Computed values

tetragonal InMgSrGe2 (space group I-4m2) by DFT-r2SCAN → modulus of rigidity (G) 20.8 GPa, modulus of elasticity 54.8 GPa, Poisson's ratio ν 0.32, mass density 5.11 g/cc, modulus of hydrostatic compression 50.8 GPa, universal elastic anisotropy index 1.3
orthorhombic AlCu2Y2 (space group Immm) by DFT-r2SCAN → modulus of rigidity (G) 32.3 GPa, modulus of elasticity 85.8 GPa, Poisson's ratio ν 0.33, mass density 5.52 g/cc, modulus of hydrostatic compression 82.8 GPa, universal elastic anisotropy index 0.69
orthorhombic Al5Ag3Ba (space group Cmcm) by DFT-r2SCAN → modulus of rigidity (G) 34.3 GPa, modulus of elasticity 88.8 GPa, Poisson's ratio ν 0.29, mass density 5.26 g/cc, modulus of hydrostatic compression 71.0 GPa, universal elastic anisotropy index 0.22
MgHfZr2 (space group P4/mmm) by DFT-r2SCAN → modulus of rigidity (G) 39.7 GPa, modulus of elasticity 101 GPa, Poisson's ratio ν 0.28, mass density 6.97 g/cc, modulus of hydrostatic compression 74.2 GPa, universal elastic anisotropy index 1.5
trigonal Cu2PdMg3 (space group P-3m1) by DFT-r2SCAN → modulus of rigidity (G) 36.6 GPa, modulus of elasticity 96.1 GPa, Poisson's ratio ν 0.31, mass density 5.51 g/cc, modulus of hydrostatic compression 85.1 GPa, universal elastic anisotropy index 3.1
Er2Ni2Pb (space group Cmmm) by DFT-r2SCAN → modulus of rigidity (G) 31.3 GPa, modulus of elasticity 83.6 GPa, Poisson's ratio ν 0.34, mass density 10.9 g/cc, modulus of hydrostatic compression 85.3 GPa, universal elastic anisotropy index 1.8
orthorhombic SnInAg2S4 (space group Pmn21) by r²SCAN+rVV10 → modulus of rigidity (G) 11.8 GPa, modulus of elasticity 32.9 GPa, Poisson's ratio ν 0.39, mass density 4.87 g/cc, modulus of hydrostatic compression 47.6 GPa, universal elastic anisotropy index 0.68
Tl2CeF6 (space group Immm) by DFT-r2SCAN → modulus of rigidity (G) 8.6 GPa, modulus of elasticity 24.1 GPa, Poisson's ratio ν 0.41, mass density 6.59 g/cc, modulus of hydrostatic compression 42.8 GPa, universal elastic anisotropy index 4.2